Within r2SCAN, CaTa4O11 (P6322) is found to have a formation energy per atom of -3.2 eV atom⁻¹.

Within r2SCAN, Ta₂PdAl₃ (P6₃/mmc, hexagonal) is found to have a formation energy per atom of -0.6 eV atom⁻¹.

BiAsO₃ (I4₁md, tetragonal) was studied in r2SCAN, where its formation energy per atom equals -1.3 eV atom⁻¹.

Ca2WH6 (R-3m) was studied in r2SCAN, where its formation energy per atom equals -0.3 eV atom⁻¹.

PtSnTe (P2₁3, cubic) was studied in r2SCAN, where its formation energy per atom equals -0.6 eV atom⁻¹.

NbFeAs₄ (Cm, monoclinic) was studied in r2SCAN, where its formation energy per atom equals -0.2 eV atom⁻¹.

Ta₃CdP₂S₂ (P6̄2m, hexagonal) was studied in r2SCAN, where its formation energy per atom equals -1.0 eV atom⁻¹.

CsNi2B2 (P21/c) was studied in r2SCAN, where its formation energy per atom equals -0.2 eV atom⁻¹.

Within r2SCAN+rVV10, NbPSe (Immm, orthorhombic) is found to have a formation energy per atom of -0.9 eV atom⁻¹.

Rb2YHfO3N (Cmce) was studied in r2SCAN+rVV10, where its formation energy per atom equals -2.6 eV atom⁻¹.

Within HSE06, SnV4O12 (C2) is found to have a formation energy per atom of -2.2 eV atom⁻¹.

Sc₆IrO₁₂ (R3̄, rhombohedral) was studied in r2SCAN, where its formation energy per atom equals -3.2 eV atom⁻¹.